Calculated properties

When a bilayer with PtTeSe on top of WSe2 is calculated with r2SCAN+rVV10 with HSE06 band edges (remark: this method failed a lab check: barrier for holes), the hole barrier from the lower sheet into the upper is 0.329 eV.
We ran r²SCAN on Ga3Be on an a-Al2O3 substrate (remark: a learned potential made the glass) and found that its work function of the parted electrode is 4.136 eV and its unrelaxed work of separation is 1.176 J/m².
When the a-AlLuO3/4H-SiC heterojunction is calculated with r2SCAN with hybrid band edges (remark: a learned potential made the glass; this method failed a lab check: barrier for electrons), the electron barrier is 0.771 eV.
When the interface of Mg0.125Cd0.875Te with MgTe0.875Se0.125, (110) orientation, at the in-plane lattice constant of MgTe0.875Se0.125 is calculated with HSE06+SOC, the electron barrier from the first layer into the second is 0.672 eV, the hole barrier from the first layer into the second is 0.761 eV, the theoretical first layer's gap is 1.441 eV and the theoretical second layer's gap is 2.873 eV.